Computed values

Task: estimate the ωB97M-V/SMD//B3LYP-D4 with 12 explicit outer waters result for the reaction [TiO(C2H5NO2)(H2O)4]²⁺ + C2H5NO2 ⇌ [TiO(C2H5NO2)2(H2O)3]²⁺ + H2O in aqueous solution (ligand, in any protonation state: glycinate) (remark: not checked against measurements, and ωB97M-V/SMD's mean absolute error on binding constants is 2.5 log units).
Answer: decimal logarithm of the equilibrium constant K at 25 °C -0.1 and standard Gibbs free energy of reaction at 25 °C 0.7 kJ/mol